Calculated properties

V_Ga near the interface of pseudomorphic Al$_{0.25}$Ga$_{0.75}$N on GaN(0001), depth 6.2 Å in GaN, interface 1, Ga-polar (0001) surface of GaN facing Al$_{0.25}$Ga$_{0.75}$N, 4 N first neighbours, Fermi level at GaN VBM, relative to α-Ga
functional: r²SCAN
remark: one site in one model; not checked against measurements
E$_{form}$(q = 0): 7.45 eV
E$_{form}$(q = -1): 8.40 eV
E$_{form}$(q = -2): 9.74 eV
E$_{form}$(q = -3): 11.49 eV

dangling bond on a Si atom bonded to three N, with F added, near the interface of Si$_{3}$N$_{4}$ on the polar orientations of GaN, interface 2, GaN (000$\bar{1}$) (N face)/amorphous Si$_{3}$N$_{4}$, d = 5.1 Å into the Si$_{3}$N$_{4}$
functional: HISS
remark: one site in one model; shallow levels aren't counted; a lower structure may be missing
sole stable charge state within the GaN band gap: 0.00 e

reaction CHCHCHC* → C$_{2}$H$_{2}$* + CHC* on Si/Ti-terminated C54-TiSi$_{2}$(131) (axes a < b < c)
functional: rev-vdW-DF2
remark: this method missed its lab check
activation energy from the adsorbed reactant: 1.93 eV

the gas-phase abstraction Ta(CH3)3Cl2 + CF3 → Ta(CH2)(CH3)2Cl2 + CHF3
functional: transition-state theory with Eckart tunneling on r²SCAN-D4//ωB97X-D3(BJ)
remark: not checked against measurements
log₁₀ of the rate coefficient in cm³ molecule⁻¹ s⁻¹ at 100 °C in the high-pressure limit: -15.4
log₁₀ of the rate coefficient in cm³ molecule⁻¹ s⁻¹ at 200 °C in the high-pressure limit: -15.1
log₁₀ of the rate coefficient in cm³ molecule⁻¹ s⁻¹ at 300 °C in the high-pressure limit: -14.9
log₁₀ of the rate coefficient in cm³ molecule⁻¹ s⁻¹ at 400 °C in the high-pressure limit: -14.7

o-HfO$_{2}$ (Pca2$_{1}$, orthorhombic), H$_\text{i}$-Al$_\text{Hf}$ pair, charge -1, spin 1/2, about C1 symmetry, nucleus: Hf with 7 O at 2.05 to 2.23 Å, 3.44 Å from the atom with the most spin
functional: PBEsol on HSE06 geometries
remark: this charge is never the stable one; the electron may be partly the host's own
net spin within the atom's Voronoi cell: 0.026 electrons

amorphous H$_{12}$Si$_{108}$ (a-Si:H, 10 at.% H), reaction Si-H + NH3 → Si-NH2 + H2 of one molecule with one Si-H bond, typical-bond average, N = 3
functional: r²SCAN+rVV10
remark: this method missed its lab check on reaction energies; a learned potential made the glass; some cells of the glass have a lower form
reaction energy (relative to the gas-phase molecule and pristine glass, by-product in the gas phase, negative if exothermic): -0.12 eV

one additional Cl atom incorporated in an amorphous Ru$_{72}$B$_{28}$ matrix, average over structural realizations, tunnelling omitted
functional: r²SCAN + harmonic transition-state theory
remark: not checked against measurements; a most stable site has a host atom moved to another place, and a lower one may have been missed; one hop may have a higher saddle; mostly host atoms move at a saddle, so the prefactor is poor; leaves out a cell with no converged saddle; for H in metallic glasses such barriers are mostly above the measured ones; a learned potential made the glass; may be off by several orders of magnitude
log₁₀[D(25 °C)/(m²/s)]: -51.8
log₁₀[D(100 °C)/(m²/s)]: -42.8
log₁₀[D(400 °C)/(m²/s)]: -26.8

Zr (P63/mmc), interstitial B, most stable site, B next to 6 Zr, B taken from α-rhombohedral B
functional: r²SCAN+rVV10 on rescaled r²SCAN geometries
remark: the same calculation in r2SCAN missed its lab check on heats of solution
energy of solution ΔE$_{sol}$ (ZPE not included): -0.61 eV

bare CoSi2(111), ending in a Si-Co-Si trilayer, N atom (bonded to 2 C and Si, and to Si of the surface) of intact adsorbed SiH3(NMe2), coverage 0.91 per nm²
functional: PBEsol ΔSCF on r²SCAN+rVV10 geometries
remark: its lab check passed, but had no case like this; at best metastable, as a reacted form is lower
BE(N 1s) relative to the Fermi edge with single-line experimental calibration: 400.01 eV

amorphous In-Zn oxide (In:Zn = 1:5), O atom (bonded to 4 Zn; 3.55 Å from the defect) at interstitial H (charge +1; as a hydroxyl; nearest metals Zn at 2.2 Å, Zn at 2.4 Å, Zn at 2.5 Å, Zn at 2.6 Å and Zn at 3.0 Å)
functional: LAK on r²SCAN geometries
remark: such values missed their lab check; a learned potential made the glass; includes a lasting rearrangement of the glass
¹⁷O quadrupole coupling constant (C_Q): 1.96 MHz

AlN, H$_\text{i}$-Mg$_\text{Al}$ pair, charge +1, spin 1/2, about Cs symmetry, nucleus: N with 3 Al at 1.91 Å and 1 Mg at 2.23 Å, with the most spin
functional: r²SCAN on HSE06 geometries
¹⁴N quadrupole coupling constant e²qQ/h: 3.83 MHz
net spin within the atom's Voronoi cell: 0.488 electrons

ordered Ga$_{0.25}$Al$_{0.75}$P (P$\bar{4}$3m, cubic), point defect K$_\text{Al}$, alloy with ordered site occupancies
functional: r²SCAN with HSE06 band edges + a polaron self-interaction correction
remark: a charge may not be stable; such peaks were too low in GaN
luminescence band maximum for radiative capture of an electron by the defect with charge -1: 0.48 eV

AlTiN$_{2}$ (I4$_{1}$/amd, tetragonal), point defect Os$_\text{Ti}$, alloy with ordered site occupancies
functional: r²SCAN
net Bader charge of osmium: 1.09 e
Os magnetic moment: 0 Bohr magnetons
relaxation volume: 0.5 Å^3
shortest Os-N interatomic distance: 2.12 angstrom

amorphous oxide of In and Zn in the atomic ratio 1:1, O atom (of a hydroxyl; neighbours In at 2.12 Å (which has 6 O), In at 2.18 Å (6 O); H at 1.007 Å; 1.01 Å from the defect) at interstitial H (charge -1; as a hydroxyl; nearest metals In at 2.5 Å, In at 2.7 Å, In at 2.8 Å, In at 2.8 Å and In at 3.1 Å)
functional: HSE06 ΔSCF on r²SCAN geometries
remark: a learned potential made the glass; it may ionize in a larger cell; metals trap two of the electrons, and in HSE06 such forms are almost never as stable as charge +1; without the cell's charged background, about 0.2 eV higher per unit of positive charge
O 1s core-level shift (CLS) from the mean O binding energy in the pristine film: 1.00 eV

aqueous oxidation of the Ge-Si bond of GeH2-Si on an edge of a ten-atom cage cut from silicon and capped with H, as on a (100) face, with Si elsewhere (a cluster model of SiGe) by peracetic acid, extra explicit H2O: 3, etchant: 1 mol/L, reaction type: multistep oxidation
functional: ωB97M-V/C-PCM//B3LYP-D4
remark: this method missed its lab check; the change with temperature is unreliable; ωB97M-V's barriers for Ge and SiGe are far above those from measured etch rates
log10 of the per-bond transition state theory rate in s⁻¹ at 80 °C in 1 M etchant: -7.3

clean Ge(100)-p(2×2) surface with asymmetric dimers, C atom (in C4H12NSi; bonded to 3 H and C; one of 2 alike) of the adsorbed product of the step SiH2(NEt2)2 → SiH2(NEt2)* + NEt2*, adsorbed at an areal density of 0.78/nm²
functional: r²SCAN+rVV10
remark: the product may have lower forms
d_C-H: 1.09 angstrom
r(C-C): 1.53 angstrom
height along the surface normal, measured from the adsorbate-free slab's topmost heavy atom: 2.0 angstrom

surface reaction SiCl$_{2}$F$_{2}$_ads → SiCl$_{2}$F_ads + F_ads on Ti$_{5}$Si$_{3}$(0001), Si/Ti termination
functional: r²SCAN+rVV10//rev-vdW-DF2
remark: not checked against measurements; run without spin, with rev-vdW-DF2's change with spin added; the program warned about an electronic state
surface reaction energy ΔE, each adsorbate in its own cell: -1.55 eV

amorphous-phase In$_{2}$O$_{3}$, In atom (bonded to 5 O; 3.64 Å from the defect) at interstitial H (charge -1; as a hydroxyl; nearest metals In at 2.5 Å, In at 2.6 Å, In at 2.7 Å, In at 2.8 Å and In at 2.9 Å)
functional: r²SCAN
remark: such values missed their lab check, which had only other elements; a learned potential made the glass; it may ionize in a larger cell; metals trap two of the electrons, and in HSE06 such forms are almost never as stable as charge +1; includes a lasting rearrangement of the glass; the sign means little, as η is near 1
¹¹⁵In quadrupole coupling C_Q (eQV_zz/h): -190 MHz
EFG tensor asymmetry: 0.92

surface step TiBr_ads → Ti_ads + Br_ads on Al$_{3}$Ti(110) (Al-terminated) with 5.7 Al(CH$_{3}$) per nm² preadsorbed, slab cell with a surface area of 1.4 nm²
functional: harmonic transition-state theory on rev-vdW-DF2
remark: this method missed its lab check on clean surfaces' barriers; the layer rearranges into a lower form than its reference; the layer has a lower arrangement that the search missed; the barrier may be too high, as the path starts above the reactants' lowest state; the saddle has no imaginary mode on a rigid slab; counts from the reactant's rearranged layer; the top may be too high, as its layer is in a higher form than the reactant's; the search may have missed a lower arrangement of the layer
200 °C forward rate constant, log10(k/s⁻¹): -2.7
300 °C forward rate constant, log10(k/s⁻¹): -0.1
400 °C forward rate constant, log10(k/s⁻¹): 1.8

F-doped amorphous In-Ga-O (one F_O, In:Ga = 3:1), O site with d(O–Ga) = 1.95 Å and d(O–In) = 2.14, 2.26, 2.45 Å in the defect-free cell
functional: HSE06 (relaxed in HSE06)
remark: a learned potential made the glass; not checked against measurements; one site in one model; includes a lasting rearrangement of the glass
Fermi level, counted upwards from the conduction band minimum, at which the ion takes two electrons and parts into a neutral O vacancy and a distant ion (charge +1): 0.92 eV

InSb (F-43m) with Se on 6.25% of the Sb sites (9.0×10²⁰ cm⁻³), periodic array of neutral dopants, at the undoped r2SCAN+rVV10 lattice, no spin-orbit coupling
functional: HSE06 on r²SCAN geometries
remark: this method missed its lab check
absorption-edge blueshift of the pristine host in the rigid-band approximation (RBA) at equivalent electron doping: 1.222 eV
optical effective mass for the same electron doping modeled by a rigid Fermi-level shift in the undoped host: 0.201 m_0
unscreened plasmon energy of the undoped host at matched electron density in the rigid-band approximation (RBA): 2.49 eV

Mo(La) Σ3 (112)/[1$\bar{1}$0] symmetric tilt grain boundary, bcc Mo host with La at the boundary, Mo substitutional site, 1.4 Å off the boundary plane, 1 solute/0.73 nm²
functional: r²SCAN
remark: this method missed its lab check
E$_{seg}$ relative to a substitutional site in bulk Mo (negative if bound): -0.53 eV

zinc-blende BN, point defect Ce$_\text{B}$
functional: G0W0@r²SCAN + r²SCAN relaxation energies
remark: not converged with the cell's size; less sure for a partly filled d or f shell; the host's gap may be too narrow; a doubtful quasiparticle; not checked against measurements
(+1/0) defect level above the top of the valence band: 4.14 eV

amorphous oxide of In and Zn in the atomic ratio 1:3, O atom (bonded to 2 In and 2 Zn; 3.14 Å from the defect) at an O vacancy (charge +2; the missing O was bonded to 1 In and 3 Zn; nearest metals Zn at 2.3 Å, In at 2.3 Å, Zn at 2.6 Å, Zn at 2.7 Å and Zn at 2.7 Å)
functional: r²SCAN
remark: such values missed their lab check; a learned potential made the glass; the sign means little, as η is near 1
¹⁷O quadrupole coupling constant (C_Q): -0.99 MHz
EFG tensor asymmetry: 0.90

the reaction Ir(CH2CHCH2)(CO)3* → Ir(CH2CHCH)(CO)3* + H* on Ir(111) precovered with 5.6 NH per nm², 1.61 nm² cell
functional: harmonic transition-state theory on optB88-vdW//rev-vdW-DF2
remark: the same calculation in rev-vdW-DF2 missed its lab check on clean surfaces' barriers; a bond is so stretched that an adsorbate may be little more than its pieces; a ligand is bound by another atom than usual; the layer rearranges into a higher form than its reference, and a lower one may exist; an adsorbed state may be short-lived; the layer has a lower arrangement that the search missed; the barrier may be far too high, as the path may not begin at the reactant's lowest pose; the search may have missed a lower arrangement of the layer; may be too fast, as any rise to the separated fragments isn't counted
200 °C forward rate constant, log10(k/s⁻¹): 6.2
300 °C forward rate constant, log10(k/s⁻¹): 7.5
400 °C forward rate constant, log10(k/s⁻¹): 8.4

clean Al(111), C atom (in CH3; bonded to 3 H, and to Al of the surface; one of 2 alike) of the adsorbed product of the step AlMe2* → AlMe* + Me* (earlier: AlMe3 monomer dissociates at its bond to Me), adsorbed at an areal density of 0.91/nm²
functional: r²SCAN ΔSCF on r²SCAN+rVV10 geometries
remark: its lab check passed, but had no case like this; the product may have lower forms
BE(C 1s) relative to the Fermi edge with single-line experimental calibration: 283.09 eV

MgO, N$_\text{O}$-F$_\text{O}$ pair, charge +1, spin 1/2, about C2 symmetry, nucleus: O with 6 Mg at 2.08 to 2.14 Å, 2.96 Å from the atom with the most spin, mean of 2 alike
functional: PBEsol on HSE06 geometries
isotropic part of the ¹⁷O hyperfine tensor: 0.04 MHz
anisotropic ¹⁷O hyperfine coupling constant b (A∥ = a + 2b): -2.27 MHz
¹⁷O NQCC: 0.35 MHz
net spin within the atom's Voronoi cell: 0.012 electrons

ZrCl$_{4}$ on amorphous Si$_{3}$N$_{4}$ bearing F and NH at 4.3 and 4.3 per nm², respectively, not dissociated, surface concentration 0.86E14 cm-2
functional: r²SCAN+rVV10
remark: not checked against measurements; one small patch, and a learned potential made the glass; the surface is metastable, as it has a lower form
adsorption energy E$_{ads}$ (negative = exothermic): -0.97 eV

gaseous Ni(allyl), name: (allyl)nickel
functional: binary-encounter-Bethe (BEB) theory on Hartree-Fock orbitals with an ωB97M-V threshold
remark: not checked against measurements; its ionization threshold is unsure
electron ionization (EI) cross-section peak energy: 82 eV

diffusion of Pt along the coincidence interface between Cu(111) and Ti-terminated TiN(111), lattices matched 4:3 by surface cells, in-plane rotation 30°, TiN lattice strained to fit by -2.4% and -2.4%
functional: r²SCAN
remark: this method missed its lab check; an idealized interface
[$\bar{1}$01] diffusion activation energy, migration plus any defect formation: 1.66 eV
[1$\bar{2}$1] diffusion activation energy, migration plus any defect formation: 1.66 eV
activation energy in the easiest direction minus the bulk value: -0.65 eV
difference between grain-boundary and bulk activation energies plus segregation energy (lowest-barrier direction): -1.13 eV

extra Sn atom in H-free amorphous silicon oxycarbide with 9% C, net charge +1, Fermi energy at midgap, cell average over ground-state sites
functional: DD-PBE0 on r²SCAN geometries
remark: not checked against measurements; the glass is a bond-switching model; the glass settled further in some cells
E$_{sol}$ (ref. free Sn atom): -1.02 eV

AlH(CH$_{3}$)$_{2}$ adsorbed on Al/Cu-terminated η2-CuAl(001) (axes b < c < a)
functional: RPBE//rev-vdW-DF2
remark: the same calculation in rev-vdW-DF2 missed its lab check
E$_{ads}$ (negative if bound): -1.03 eV
E$_{f}$ [reference phases: Al(s), CH$_{4}$(g), H$_{2}$(g)]: 0.79 eV